Simulation summary

With PET-OMat-S+D3(BJ) (machine-learned potential), we obtain for orthorhombic AlAuSe<sub>2</sub> in Pccm a G<sub>H</sub> of 14.01 GPa, an E<sub>Hill</sub> of 35.58 GPa, a maximum phonon frequency at Γ (simulation cell) of 426.7 cm^-1 and a ν<sub>VRH</sub> of 0.270.

With SevenNet-l3i5 (machine-learned potential), we obtain for orthorhombic AgPd<sub>6</sub>Pt<sub>2</sub> in Immm a G<sub>H</sub> of 48.83 GPa, an E<sub>Hill</sub> of 134.0 GPa, a maximum phonon frequency at Γ (simulation cell) of 173.1 cm^-1, a mixing energy relative to Pt<sub>8</sub>Ag and Pd<sub>8</sub>Ag in the I4/mmm structure of -21.49 meV atom⁻¹, a ν<sub>VRH</sub> of 0.372 and a polycrystalline longitudinal sound velocity of 4.243 km s⁻¹.

With DFT-LDA, we obtain for cubic LaP<sub>4</sub>Sn<sub>3</sub> in Pm-3m a G<sub>H</sub> of 37.31 GPa, an E<sub>Hill</sub> of 96.67 GPa, a maximum phonon frequency at Γ (simulation cell) of 325.4 cm^-1, a ν<sub>VRH</sub> of 0.295, a polycrystalline longitudinal sound velocity of 4.742 km s⁻¹ and a polycrystalline transverse sound velocity of 2.555 km s⁻¹.

With MACE-MPA-0 (machine-learned potential), we obtain for rhombohedral Ni<sub>2</sub>Ru<sub>3</sub> in R-3m a G<sub>H</sub> of 124.2 GPa, an E<sub>Hill</sub> of 319.2 GPa, an elastic stiffness coefficient c<sub>11</sub> of 468.5 GPa, an elastic stiffness coefficient c<sub>12</sub> of 182.4 GPa, an elastic stiffness coefficient c<sub>13</sub> of 133.2 GPa and an elastic stiffness coefficient c<sub>33</sub> of 410.6 GPa.

Calculations on monoclinic Al<sub>4</sub>InPSb<sub>4</sub> in Cm with SevenNet-l3i5 (machine-learned potential) yield a G<sub>H</sub> of 20.06 GPa, an E<sub>Hill</sub> of 52.95 GPa, a maximum phonon frequency at Γ (simulation cell) of 349.5 cm^-1, a mixing energy relative to InAl<sub>4</sub>Sb<sub>5</sub> and InAl<sub>4</sub>P<sub>5</sub> in the Cm structure of 25.48 meV atom⁻¹, a ν<sub>VRH</sub> of 0.319 and a Vickers hardness H<sub>V</sub> from an empirical formula of 3.030 GPa.

Calculations on trigonal CLaN<sub>2</sub>O<sub>2</sub>Y in P3m1 with GGA-PBEsol yield a G<sub>H</sub> of 25.25 GPa, an E<sub>Hill</sub> of 70.62 GPa, an elastic stiffness coefficient c<sub>11</sub> of 167.1 GPa, an elastic stiffness coefficient c<sub>12</sub> of 87.70 GPa and an elastic stiffness coefficient c<sub>13</sub> of 83.20 GPa.

Calculations on hexagonal LaY<sub>3</sub> in P-6m2 with SevenNet-l3i5 (machine-learned potential) yield a G<sub>H</sub> of 11.95 GPa, an E<sub>Hill</sub> of 32.31 GPa, an elastic stiffness coefficient c<sub>11</sub> of 50.60 GPa, an elastic stiffness coefficient c<sub>12</sub> of 25.49 GPa, an elastic stiffness coefficient c<sub>13</sub> of 29.72 GPa and an elastic stiffness coefficient c<sub>33</sub> of 57.54 GPa.

Calculations on monoclinic SSbSe in Cm with PET-MAD-S 1.6+D3(BJ) (machine-learned potential) yield a G<sub>H</sub> of 12.92 GPa, an E<sub>Hill</sub> of 32.86 GPa, a maximum phonon frequency at Γ (simulation cell) of 361.1 cm^-1 and a ν<sub>VRH</sub> of 0.272.

Calculations on hexagonal CCsFO<sub>3</sub>Sr in P-6m2 with vdW-DF2 yield a G<sub>H</sub> of 19.93 GPa, an E<sub>Hill</sub> of 52.13 GPa, an elastic stiffness coefficient c<sub>11</sub> of 77.32 GPa, an elastic stiffness coefficient c<sub>12</sub> of 30.46 GPa and an elastic stiffness coefficient c<sub>13</sub> of 27.35 GPa.

Calculations on trigonal Cu<sub>2</sub>LaLuO<sub>4</sub> in P-3m1 with GGA-PBEsol yield a G<sub>H</sub> of 27.77 GPa, an E<sub>Hill</sub> of 77.31 GPa, an elastic stiffness coefficient c<sub>11</sub> of 167.1 GPa, an elastic stiffness coefficient c<sub>12</sub> of 73.10 GPa and an elastic stiffness coefficient c<sub>13</sub> of 93.39 GPa.

Calculations on cubic PdRhYZn in F-43m with SevenNet-0 (machine-learned potential) yield a G<sub>H</sub> of 4.92 GPa, an E<sub>Hill</sub> of 14.55 GPa, an elastic stiffness coefficient c<sub>11</sub> of 117.9 GPa, an elastic stiffness coefficient c<sub>12</sub> of 113.9 GPa, an elastic stiffness coefficient c<sub>44</sub> of 8.89 GPa and a ν<sub>VRH</sub> of 0.479.

With PET-MAD-S 1.6 (machine-learned potential), we obtain for orthorhombic Fr<sub>2</sub>K<sub>6</sub>SeTe<sub>3</sub> in Fmm2 a G<sub>H</sub> of 5.62 GPa, an E<sub>Hill</sub> of 14.78 GPa, a ν<sub>VRH</sub> of 0.315, a polycrystalline longitudinal sound velocity of 2.505 km s⁻¹, a polycrystalline transverse sound velocity of 1.301 km s⁻¹ and an elastic Debye temperature θ<sub>D</sub> of 119.6 K.

Calculations on TiAlSi in Cmcm with PET-OMAD-S (machine-learned potential) yield a G<sub>H</sub> of 80.51 GPa, an E<sub>Hill</sub> of 196.5 GPa, a ν<sub>VRH</sub> of 0.220, a polycrystalline longitudinal sound velocity of 7.606 km s⁻¹, a polycrystalline transverse sound velocity of 4.557 km s⁻¹ and an elastic Debye temperature θ<sub>D</sub> of 612.8 K.

Calculations on BaCa2I5Br in Cm with GGA-PBEsol yield a G<sub>H</sub> of 5.71 GPa, an E<sub>Hill</sub> of 15.19 GPa, a maximum phonon frequency at Γ (simulation cell) of 194.8 cm^-1, a mixing energy relative to BaCa<sub>2</sub>Br<sub>6</sub> and BaCa<sub>2</sub>I<sub>6</sub> in the P-31m structure of 0.767 meV atom⁻¹, a ν<sub>VRH</sub> of 0.332 and a polycrystalline longitudinal sound velocity of 2.360 km s⁻¹.

Calculations on LaHBrI in P63mc with PET-MAD-S 1.6+D3(BJ) (machine-learned potential) yield a G<sub>H</sub> of 14.23 GPa, an E<sub>Hill</sub> of 35.31 GPa, an elastic stiffness coefficient c<sub>11</sub> of 71.42 GPa, an elastic stiffness coefficient c<sub>12</sub> of 18.15 GPa, an elastic stiffness coefficient c<sub>13</sub> of 7.30 GPa and an elastic stiffness coefficient c<sub>33</sub> of 25.19 GPa.

Calculations on orthorhombic Al<sub>2</sub>AsIn<sub>2</sub>PSb<sub>2</sub> in Fmm2 with GGA-PBEsol yield a G<sub>H</sub> of 28.43 GPa, an E<sub>Hill</sub> of 73.17 GPa, a maximum phonon frequency at Γ (simulation cell) of 362.9 cm^-1, a mixing energy relative to In<sub>4</sub>PAsSb<sub>2</sub> and Al<sub>4</sub>PAsSb<sub>2</sub> in the I-42m structure of 8.623 meV atom⁻¹, a ν<sub>VRH</sub> of 0.287 and a Vickers hardness H<sub>V</sub> from an empirical formula of 4.293 GPa.